First-principles data

crystal, space group, system, theory, result
skutterudite Rh₂Ge₃Se₃(112̄0) slab, -, "top layer Se, then Ge₂Se₂ and, on the other side, top layer Ge, then Ge₂Se₂", DFT-r2SCAN, surface energy averaged over both terminations 1.14 J m-2; isotropic part of the mean tensile surface stress 0.4 N/m
Ag1 Ir1 La2 Zn1(1 0 0) slab, P2₁/m, "top layer Zn, then Ag", DFT-r2SCAN, direction-averaged surface stress (tensile positive) -0.1 N/m